- P-6m2 GaSe(0001) deposited on R-3m NaInS2(10-11): r2SCAN+rVV10 work of separation 0.226 J/m², shortest distance across 2.92 Å, interface dipole 0.165 eV
- R-3c Ni3C(01-12) deposited on Fm-3m Li3Sb(110), coincidence cell 2: r2SCAN+rVV10 (remark: this method failed a lab check: work of separation) work of separation 2.27 J/m²
- I4/mmm TiAl3(112) on 4H SiC(11-20): r2SCAN+rVV10 (remark: this method failed a lab check: work of separation) work of separation 3.00 J/m²
- P4_2/mnm TaO2(100) deposited on F-43m ZnSe(110): r2SCAN+rVV10 (remark: this method failed a lab check: work of separation) work of separation 0.259 J/m²
- Pm-3m LaZn(100) deposited on Fm-3m SrO(100): r2SCAN+rVV10 (remark: this method failed a lab check: work of separation) work of separation 1.43 J/m²
- Fm-3m LuS(100) deposited on Fm-3m CdF2(111): r2SCAN+rVV10 (remark: this method failed a lab check: work of separation) work of separation 1.73 J/m²
- Pm-3n W(100) on Fm-3m PbTe(100): r2SCAN+rVV10 (remark: this method failed a lab check: work of separation) work of separation 2.20 J/m²
- P4_2/mnm RuO2(100) deposited on P6_3/mmc Tm(0001): r2SCAN+rVV10 work of separation 6.37 J/m², shortest distance across 2.04 Å, contact potential 2.38 eV
- Fm-3m Pt(111) deposited on P6/mmm ScB2(0001): r2SCAN+rVV10 work of separation 5.64 J/m², shortest distance across 2.52 Å, contact potential 1.82 eV
- R-3 MgPdF6(0001) deposited on R-3c Al2O3(0001), coincidence cell 2: r2SCAN+rVV10 work of separation 1.78 J/m², shortest distance across 1.95 Å, interface dipole 1.95 eV
- P6_3/mmc Ti(0001) deposited on Im-3m V(110): r2SCAN+rVV10 work of separation 4.79 J/m², shortest distance across 2.45 Å, contact potential -0.308 eV
- R-3m Bi(0001) deposited on R-3m Sb(0001): r2SCAN+rVV10 work of separation 0.526 J/m², shortest distance across 3.47 Å, contact potential -0.437 eV